{"compound": "GaMe3 adsorbed on bare InAs(110)", "system": "coverage 0.64 per nm², intact", "method": "rev-vdW-DF2//r²SCAN+rVV10", "remark": "the same calculation in r2SCAN+rVV10 missed its lab check", "E_ads (negative for stable adsorption) [eV]": -0.82}
{"compound": "SiH3CH3 adsorbed on Si-terminated C54-TiSi2(111) precovered with 3.9 (Cp) per nm²", "system": "cell cross-section 1.82 nm^2", "method": "RPBE//rev-vdW-DF2", "remark": "the same calculation in rev-vdW-DF2 missed its lab check on clean surfaces; the layer has a lower arrangement that the search missed", "adsorption energy (negative values indicate binding) [eV]": 0.16}
{"compound": "Al(N(CH3)2)2Cl adsorbed on Al/Ru-terminated RuAl(110)", "method": "rev-vdW-DF2", "remark": "this method missed its lab check", "adsorption energy (negative values indicate binding) [eV]": -2.97, "formation energy (reference states: Al(s), CH4(g), NH3(g), HCl(g), H2(g)) [eV]": -0.79}
{"compound": "iPr-dad adsorbed on Ni/Si-terminated NiSi(010) (axes b < a < c)", "system": "iPr-dad: 1,4-diisopropyl-1,4-diazabutadiene", "method": "r²SCAN+rVV10//rev-vdW-DF2", "remark": "the same calculation in rev-vdW-DF2 missed its lab check", "adsorption energy (negative values indicate binding) [eV]": -3.74, "E_form (ref. CH4(g), NH3(g), H2(g)) [eV]": 5.66}
{"compound": "octafluorocyclobutane adsorbed on GaN(0001), with OH on three in four of the top Ga atoms and H2O on the rest", "system": "not dissociated, surface concentration 0.95E14 cm-2", "method": "RPBE-D3//r²SCAN+rVV10", "remark": "not checked against measurements; the slab has an unscreened polarization field; the surface is metastable, as it has a lower form", "E_ads (negative for stable adsorption) [eV]": -0.21}
{"compound": "Ru(CH2CHCHCH2)(PhEt) adsorbed on Ru(0001) precovered with 7.5 O per nm²", "system": "1.59 nm² cell, PhEt: ethylbenzene", "method": "rev-vdW-DF2", "remark": "this method missed its lab check on clean surfaces; an adsorbate's ring lies on the surface, and has nearly left its metal; an adsorbed state may be short-lived", "adsorption energy (negative values indicate binding) [eV]": -2.43}
{"compound": "COS adsorbed on H-terminated Si(111), with one H on each top Si atom", "system": "not dissociated, surface concentration 0.87E14 cm-2", "method": "HSE06-D3//r²SCAN+rVV10", "remark": "not checked against measurements", "E_ads (negative for stable adsorption) [eV]": -0.23}
{"compound": "HCl adsorbed on Ru/Si-terminated CsCl-type RuSi(110) precovered with 6.2 P per nm²", "system": "0.97 nm² cell", "method": "RPBE//rev-vdW-DF2", "remark": "the same calculation in rev-vdW-DF2 missed its lab check on clean surfaces", "adsorption energy (negative values indicate binding) [eV]": 0.09}
{"compound": "CH3(ads) on PF3-precovered Mo(110) with a PF3 areal density of 3.6 × 10^14 cm⁻²", "system": "cell cross-section 1.12 nm^2", "method": "RPBE//rev-vdW-DF2", "remark": "the same calculation in rev-vdW-DF2 missed its lab check on clean surfaces", "adsorption energy (negative values indicate binding) [eV]": -2.22, "coverage-induced change in adsorption energy from the clean surface (positive if weaker) [eV]": -0.17}
{"compound": "NH3(ads) on NH-precovered Rh(211) with a NH areal density of 9.4 × 10^14 cm⁻²", "system": "cell cross-section 1.07 nm^2", "method": "r²SCAN+rVV10//rev-vdW-DF2", "remark": "the same calculation in rev-vdW-DF2 missed its lab check on clean surfaces; the slab's lower magnetic state isn't used", "adsorption energy (negative values indicate binding) [eV]": -0.56}
{"compound": "InMe3 adsorbed on bare Ge(111), with adatoms and rest atoms (2×2)", "system": "not dissociated, surface concentration 0.60E14 cm-2", "method": "HSE06-D3//r²SCAN+rVV10", "remark": "the same calculation in r2SCAN+rVV10 missed its lab check; at best metastable, as a reacted form is lower in r2SCAN+rVV10", "E_ads (negative for stable adsorption) [eV]": -1.06}
{"compound": "AlCl3 on the Al-terminated (100) surface of NiAl", "method": "RPBE//rev-vdW-DF2", "remark": "the same calculation in rev-vdW-DF2 missed its lab check", "adsorption energy (negative values indicate binding) [eV]": -1.88, "E_f [reference phases: Al(s), HCl(g), H2(g)] [eV]": -4.77}
{"compound": "InMe3 adsorbed on fluorinated anatase TiO2(001), with 4.7 terminal F per nm²", "system": "not dissociated, surface concentration 0.78E14 cm-2", "method": "RPBE-D3//r²SCAN+rVV10", "remark": "not checked against measurements; the real surface's reconstruction is left out; a bond of the surface opens", "E_ads (negative for stable adsorption) [eV]": -0.73}
{"compound": "CHF3 adsorbed on the clean p(2×2) Si0.5Ge0.5(100) surface with buckled dimers", "system": "not dissociated, surface concentration 0.82E14 cm-2", "method": "HSE06-D3//r²SCAN+rVV10", "remark": "the same calculation in r2SCAN+rVV10 missed its lab check; one random arrangement of the alloy", "E_ads (negative for stable adsorption) [eV]": -0.23}
{"compound": "O2 adsorbed on bare amorphous Al2O3", "system": "coverage 0.90 per nm², intact", "method": "ωB97M-V//r²SCAN+rVV10", "remark": "not checked against measurements; one small patch, and a learned potential made the glass", "E_ads (negative for stable adsorption) [eV]": -0.18}
{"compound": "SiH2Cl2 adsorbed on the CO-precovered (3.4 nm⁻²), Co/Si-terminated CoSi(100) surface", "system": "cell cross-section 1.17 nm^2", "method": "optB88-vdW//rev-vdW-DF2", "remark": "the same calculation in rev-vdW-DF2 missed its lab check on clean surfaces", "adsorption energy (negative values indicate binding) [eV]": -1.72}